DFT results

Formula  Symmetry  System  Functional  Result
Ca<sub>2</sub>KNaO<sub>16</sub>Re<sub>2</sub>W<sub>2</sub>  P2  -  r2SCAN  volume 13.9 Å³/atom
Li2Zr7S9  P-31m  -  r2SCAN  volume 17.7 Å³/atom
PbSnGe2Te4  R3m  temperature: 600, bands: hse06, carriers: holes, doping: 19  strained cells' levels (r²SCAN, without spin-orbit coupling)  holes' deformation potential 3.4 eV
Co<sub>2</sub>GaGe<sub>2</sub>Ni  Cmmm  spin-orbit: if heavy  r2SCAN  phonon-limited resistivity at 300 K along the best direction in r2SCAN, with any correction for spin-orbit coupling 2.92 μΩ cm; ratio of the highest to the lowest resistivity by direction in r2SCAN, with any correction for spin-orbit coupling 17.11; phonon-limited resistivity at 77 K by Ziman's formula in r2SCAN, with any correction for spin-orbit coupling 1.12 μΩ cm; rise of the phonon-limited resistivity with temperature at 300 K in r2SCAN, with any correction for spin-orbit coupling 0.368 % per K; Drude lifetime of the electrons at 300 K in r2SCAN, with any correction for spin-orbit coupling 24.1 fs; plasma energy in r2SCAN, with any correction for spin-orbit coupling 5.12 eV